| Formula | Case | Functional | Remark | Vertical electron photoionization energy of the defect in charge state -1 [eV] |
|---|---|---|---|---|
| baddeleyite-type HfO2 | defect pair of F at the O position and a H interstitial defect, at the O site with 3 Hf neighbors (average distance 2.08 Å), spin moment 0 μB in the 0 charge state and 1 μB in the -1 charge state | DD-r²SCAN | one charge is never the lowest (negative U); such values missed their lab check | 1.53 |